First-principles data

[r2SCAN meta-GGA] Sr2Au3Ga6 (space group P-62m), (10-10) surface, 13.6 Å film: N(E) within ~0.2 eV of EF = 0.356 states/eV per atom
[r²SCAN+D3(BJ)] Mo2ZrSe4Te2 (space group Cm, #8): formation energy per atom = -0.73 eV atom⁻¹
[PET-MAD-S 1.6 (machine-learned potential)] Y4AuAl3 (space group P4/mmm), (110) surface, 12.6 Å film: E_surf = 1.17 J/m2
[r²SCAN+rVV10] 2H-MoTe2 (space group P63/mmc), Pb substituting for Mo, 1 in 8 (remark: doubtful): energy of substitution = 3.52 eV
[HISS] Zr2NbPd (space group P4/mmm), (110) surface, 9.5 Å film (remark: doubtful: it includes the strain energy of another functional's geometry): E_surf = 1.92 J/m2
[DFT (PBEsol)] hcp nickel(10-11) surface (space group P63/mmc, #194), 7.5 Å thin film: WF = 5.07 eV [expt.: Ni (Fm-3m): work function = 5.15 eV (clean metal electrode)]
[r2SCAN meta-GGA] Ti3Zr5N8 (space group P4/mmm, #123), P_N (site 2 of 5), 12.5% P-doped: lattice constant a = 3.184 Å, unit cell dimension c = 19.45 Å, ⟨d⟩ from the doped site to its 6 NNs = 2.686 Å, relative change in volume per atom = 9.921 %
[r2SCAN meta-GGA] InGa2Al3P6 (space group C2), (100) surface, 11.7 Å film: calculated band gap = 1.55 eV
[PBEsol+D3(BJ)] Ga7AlP8 (space group Cm), neutral P vacancy (site 4 of 8), 32-atom cell: calculated occupied-unoccupied gap = 0.000 eV
[DFT (PBEsol)] YZrBi (space group P4/nmm), (100) surface, 6.5 Å film: E_surf = 1.36 J/m2
[r2SCAN meta-GGA] skutterudite iridium triarsenide, Rh_Ir, 1 in every 8 substituted: energy of substitution = 0.00 eV
[HISS] Sr2Ag2NiO2Se2 (space group I4/mmm), (100) surface, 5.9 Å film: net spin moment = 0.22 μ_B/atom
[DFT (PBEsol)] BaSnS3 (space group Pnma): volume = 23.9 Å3/atom
[r2SCAN meta-GGA] GaInTe3(001) surface (space group P21/c, #14), 16.6 Å thin film: E_surf = 0.29 J/m2
[r2SCAN meta-GGA] Sr4Mg3 (space group P6/mmm), neutral O interstitial, 42-atom cell, Mg-rich: formation energy E_f = -5.83 eV
[HSE06 hybrid DFT] YbCs2BrCl3 (space group Immm, #71) (remark: 4f levels left out): calculated band gap = 6.05 eV
[HSE06 hybrid DFT] Pt2NiZr5 (space group P-4m2, #115): calculated band gap = 0.00 eV
[DFT (PBEsol)] Al3GaInSb5 (space group Imm2, #44), neutral In_Al (site 3 of 3), 50-atom supercell: calculated max. energy gap near EF = 0.565 eV, calculated occupied-unoccupied gap = 0.565 eV
[SG4] Tl3Cs2Cl5 (space group C2/m, #12): mh* (harmonic average over directions) = 2.470 m_0
[MACE-MPA-0 (machine-learned potential)] cubic magnesium peroxide, Al_Mg, 1 in every 16 substituted: energy of substitution = -1.61 eV
[r2SCAN meta-GGA] CdK2GeS4 (space group I-42m, #121): mh* (harmonic average over directions) = 0.956 m_0
[PET-MAD-S 1.6 (machine-learned potential)] AgLi2AsSe2S2 (space group Fmm2, #42): transverse elastic wave velocity in the polycrystal = 1.877 km s⁻¹, θD from elastic constants = 222.3 K
[DFT (PBEsol)] AgAsO3 (space group C2/m) (remark: doubtful: the gap is so narrow that the bands may be inverted): mh* (harmonic average over directions) = 0.625 m_0
[DFT (PBEsol)] CuNbTe2(001) surface (space group P21/m, #11), 20.6 Å thin film: N(E) within ~0.2 eV of EF = 0.299 states/eV per atom
[PET-OMat-S (machine-learned potential)] Ti3Mo2Co (space group P4/mmm), neutral Ti vacancy (14-fold site), 24-atom cell, from the pure elements: formation energy E_f = 3.22 eV
[DFT (PBEsol)] PuCaO4(11-20) surface (space group R-3m, #166), 5.8 Å thin film (remark: doubtful): N(E) within ~0.2 eV of EF = 0.681 states/eV per atom, spin polarization near the Fermi level = 100 %
[PET-OMAD-S (machine-learned potential)] InPd2O4 (space group I41/a, #88), neutral H_i, relative to the pure elements, supercell of 28 atoms: formation energy E_f = -0.70 eV
[HSE06 hybrid DFT] GaInP2(010) surface (space group Cm, #8), 10.0 Å thin film: E_surf = 0.73 J/m2
[HISS] Co3MnB2 (space group Fmm2, #42): N(E) within ~0.4 eV of EF = 0.163 states/eV per atom, spin polarization near the Fermi level = -5.71 %, largest local magnetic moment (spin contribution) = 3.475 μ_B
[vdW-DF3-opt1] Y2ScGe2 (space group P4/mbm) (remark: doubtful: it includes the strain energy of another functional's geometry): formation energy per atom = -0.90 eV atom⁻¹
[PET-OMat-S (machine-learned potential)] Pd4Ti4Zr3Hf (space group I4mm, #107): volume = 18.1 Å3/atom
[BEEF-vdW] TaPtTe5 (space group P21/m), neutral Ta vacancy, 28-atom cell, from the pure elements (remark: doubtful: it includes the strain energy of another functional's geometry): formation energy E_f = 2.88 eV